Calculated properties

| Formula | Symmetry | Case | Functional | Remark | Result |
|---|---|---|---|---|---|
| Ir₂InO₆ | P3̄1m | neutral Nᵢ defect, 27-atom supercell | r²SCAN | - | DOS near EF (about ±0.4 eV) 0.430 states/eV per atom; spin polarization near EF -35.73 %; total spin moment ms of the cell 5.962 Bohr magnetons; maximum local spin moment 0.738 Bohr magnetons |
| Pd5Ag2Bi | C2/m | neutral Ag vacancy, 32-atom cell | r²SCAN | - | DOS near EF (about ±0.4 eV) 0.386 states/eV per atom |
| Y5ZrN6 | C2/m | (010) surface, 15.3 Å film | r²SCAN+SOC | doubtful: it includes the strain energy of another functional's geometry | γ_surf 2.2 J/m² |
| Mg2Au3Ag4 | C2/m | (001) surface, 8.1 Å film | HSE | - | DOS near EF (about ±0.2 eV) 0.300 states/eV per atom |